an R-type BN bilayer whose stacking order changes from Ab Bc to Ab Ca as one layer slides over the other (sites lettered from the bottom, anions in capitals) was studied in optB86b-vdW (remark: not checked against measurements), where its peak interlayer shear stress equals 278 MPa.